Simulation summary

At the GGA-PBEsol level, Sb substituting for Ir in IrCuAl2 [Cmme] (1 in 8) (remark: doubtful: two programs disagree under PBEsol) shows a substitution energy E<sub>sub</sub> of 5.98 eV.
According to r²SCAN, a Pt-on-Ti substitution (Pt<sub>Ti</sub>) in monoclinic ordered Zr<sub>0.5</sub>Ti<sub>0.5</sub>Se<sub>2</sub> [P2/m] (1/4 substitution) (remark: doubtful: it includes the strain energy of another functional's geometry) has a substitution energy E<sub>sub</sub> of 3.11 eV.
At the r²SCAN level, a Co-on-Ni substitution (Co<sub>Ni</sub>) (next to 3 Al, 1 Cu, 3 Ni and 4 Ti) in trigonal Al<sub>2</sub>CuNi<sub>3</sub>Ti<sub>2</sub> [P3m1] (1/12 substitution) shows a substitution energy E<sub>sub</sub> of 0.48 eV.
At the r²SCAN level, a Ni-on-Fe substitution (Ni<sub>Fe</sub>) (next to 8 Co and 6 Fe) in trigonal Co<sub>5</sub>Fe<sub>6</sub>Pt [P-3m1] (1/18 substitution) shows a substitution energy E<sub>sub</sub> of 0.54 eV.
According to r²SCAN, a Fe-on-Li substitution (Fe<sub>Li</sub>) in LiNbO3-type lithium tantalate (1/8 substitution) (remark: doubtful: the run may have ended in a false, metastable or unconverged electronic or spin state) has a substitution energy E<sub>sub</sub> of 4.01 eV.
At the r²SCAN level, a Zn-on-Co substitution (Zn<sub>Co</sub>) in tetragonal CoFe<sub>2</sub>Pd<sub>9</sub> [P4/mmm] (1/4 substitution) shows a substitution energy E<sub>sub</sub> of -1.52 eV.
According to MACE-MPA-0 (machine-learned potential), As substituting for Ta in M-type LuTaO4 [C2/c] (1 in 4) has a substitution energy E<sub>sub</sub> of 5.77 eV.
At the MACE-MPA-0 (machine-learned potential) level, a Cu-on-Ir substitution (Cu<sub>Ir</sub>) in tetragonal In<sub>6</sub>Ir [P4/mmm] (1/4 substitution) shows a substitution energy E<sub>sub</sub> of 0.59 eV.